Computed values

* RuSe [No. 129]: r2SCAN+rVV10 Re(ε) at 633 nm 14, absorptive part ε2 of the complex permittivity for 633 nm light 17
* Pd5GaSi [P4/mmm]: DFT-r2SCAN Re(ε) at 633 nm -3.0, absorptive part ε2 of the complex permittivity for 633 nm light 29
* LaZn4Si3 [No. 123]: DFT-r2SCAN Re(ε) at 633 nm -3.1, absorptive part ε2 of the complex permittivity for 633 nm light 23
* NbIr5Al4 [No. 123]: DFT-r2SCAN Re(ε) at 633 nm 2.0, absorptive part ε2 of the complex permittivity for 633 nm light 21